Computed values

r2SCAN-L run on Ba3Pd4Zn4 (I-43m) (remark: doubtful: it includes the strain energy of another functional's geometry) finished: formation energy = -0.51 eV per atom
HSE06 run on GST-124 (GeSb2Te4) (Pbam) (remark: doubtful: it includes the strain energy of another functional's geometry) finished: formation energy = -0.04 eV per atom; vs experiment: GeSb2Te4 (layered tetradymite-like, R-3m): formation enthalpy = -79.14 kJ/mol (298 K, silver-saturated, extrapolated from 455-505 K, EMF of galvanic cells)
PBEsol run on caesium auride oxide (Cs3AuO) (P6_3/mmc) finished: formation energy = -0.75 eV per atom
PET-OMat-S (machine-learned potential) run on Pt2CuIn (I4/mmm) finished: formation energy = -0.37 eV per atom
HSE06 run on Al2Se2S (P1) finished: formation energy = -1.05 eV per atom
r²SCAN run on MoPt3 (P6_3/mmc) finished: formation energy = -0.25 eV per atom
PBEsol run on Pt2Fe2NiSi2 (Cm) finished: formation energy = -0.44 eV per atom
PBEsol run on Cs3Ag2Cl3Br2 (I4/mmm) finished: formation energy = -1.36 eV per atom
r²SCAN run on Mg4PdZn2 (R-3m) finished: formation energy = -0.24 eV per atom
r2SCAN+rVV10 run on ScInSnF6 (P3) (remark: doubtful) finished: formation energy = -3.06 eV per atom
r2SCAN+SOC run on ZnInAsSe (R3m) (remark: doubtful: it includes the strain energy of another functional's geometry) finished: formation energy = -0.57 eV per atom
LDA run on TaBSe (R-3m), sheet, 1 layer (remark: doubtful: it includes the strain energy of another functional's geometry) finished: formation energy = -0.82 eV per atom